{"formula": "Pb2HfTiO6", "sg": "Pmm2, no. 25", "xc": "GW (G0W0 from PBEsol)", "theoretical smallest direct gap [eV]": 3.709}